DFT results

According to r2SCAN, a Ga atom (bonded to 4 O; 3.97 Å from the defect) at interstitial H (charge +1; as a hydroxyl; nearest metals Zn at 2.3 Å, Ga at 2.4 Å, Zn at 2.6 Å, Zn at 2.8 Å and Ga at 3.1 Å) in amorphous Ga-Zn-O with Ga:Zn = 2:1 (remark: such values missed their lab check; a learned potential made the glass) has a NQCC C_Q for Ga-71 of 15.0 MHz and an EFG asymmetry parameter η of 0.89.

At the HSE06 level, V_O defect in the interface region of a-Al2O3 on a-SiO2 (0.5 Å deep in amorphous Al2O3 measured from interface 2, site bonded to 3 Al atoms, Fermi level at its own VBM, O2 molecules as reservoir) (remark: one site in one model; includes a wider rearrangement of the stack; not converged with the cell's size; a lower structure may be missing; not checked against measurements) shows a ΔE_f, charge state +2 of -1.06 eV.

According to HSE06, gallium- and fluorine-doped tetragonal ZrO2 (space group P42/nmc) with Ga on 3.12% of the cation sites and F on 1.56% of the anion sites (cell and ions relaxed to zero stress, single Zr31GaO63F SQS cell) (remark: not checked against measurements) has a calculated bandgap energy (counting any defect levels) of 5.79 eV.

According to LAK on r2SCAN geometries, a Ga atom (bonded to 5 O; 3.81 Å from the defect) at an O vacancy holding two H (charge 0; as two H on metals; the missing O was bonded to 4 In; nearest metals In at 2.1 Å, In at 2.2 Å, In at 2.6 Å, In at 2.6 Å and In at 3.3 Å) in amorphous phase of In-Ga-Zn-O with 4:2:3 cation stoichiometry (remark: such values missed their lab check; a learned potential made the glass) has a NQCC C_Q for Ga-71 of -20.4 MHz.

According to ωB97M-V//ωB97X-D3(BJ), gaseous RuMe2 (name: dimethylruthenium) has an energy change of the cation on relaxation from the neutral geometry of -0.12 eV.

According to r2SCAN-D4//PBE0-D3(BJ), the gas-phase reaction SiH3(NsBu2) + H2O → SiH2(NsBu2)(OH) + H2 has a ΔH(298 K) of reaction of -101.3 kJ mol⁻¹.

According to r2SCAN on r2SCAN+rVV10 geometries, an N atom (bonded to N and C, and to Rh of the surface) of intact adsorbed benzotriazole on clean Rh(111) (adsorption density 1.01 nm⁻²) has a ground-state QTAIM charge of N of -0.67 e, a Q_Bader of N (final state, incl. core-hole charge) of -0.82 e and an adsorbate's uptake of Bader electrons in response to core ionisation (overstates the charge transfer) of 0.90.

At the r2SCAN level, an O vacancy holding two H (charge +2) in amorphous InGaZnO4 of low density (4.75 g/cm³) (remark: not checked against measurements; a learned potential made the glass; without the cell's charged background, about 0.2 eV higher per unit of positive charge; with the core hole its sign may differ; some sites include a lasting rearrangement of the glass) shows a mean of 8 per-site averages of the initial-state O 1s XPS binding energy shift for non-hydroxyl oxygen within 4 Å of the defect, with respect to the same atoms in its absence of 0.26 eV, an O 1s core-level shift ΔE_B in the initial-state approximation, averaged over O within 4 Å of the defect excluding hydroxyl groups and referenced to those atoms without the defect (lowest value among 8 sites) of 0.19 eV and a defect-induced change in the average initial-state 1s binding energy of the same non-hydroxyl oxygen atoms within 4 Å of the defect (maximum across 8 sites) of 0.32 eV.

According to PBE0-D3(BJ)//ωB97X-D3(BJ), the gas-phase dissociative electron attachment e⁻ + NHiPr → NiPr + H⁻ (parent molecule: isopropylaminyl radical) (remark: not checked against measurements) has a thermochemical reaction threshold ΔE(0 K) of 2.97 eV.

According to B2GP-PLYP-D3(BJ)//ωB97X-D3(BJ), the gas-phase DI channel e⁻ + SrI2 → 2e⁻ + SrI⁺ + I (remark: not checked against measurements) has a thermochemical reaction threshold ΔE(0 K) of 9.18 eV.

At the r2SCAN + dilute-defect thermodynamics with r2SCAN vibrations level, an aluminum-on-copper antisite defect (Al(Cu)) in CuAl2 in I4/mcm (remark: not checked against measurements) shows a log10 of the equilibrium defect concentration per lattice site at 400 °C in the stoichiometric crystal of -4.8, a base-10 logarithm of the equilibrium number of defects per lattice site at 400 °C in off-stoichiometric material with 0.2 at.% excess aluminum of -2.7 and a base-10 logarithm of the equilibrium number of defects per lattice site at 400 °C in off-stoichiometric material with 0.2 at.% excess copper of -6.8.

According to r2SCAN, In on Hf's site in HfSiO4 in I41/amd (remark: this charge state isn't settled) has a Bader charge of the In atom in charge state -3 of 2.10 e.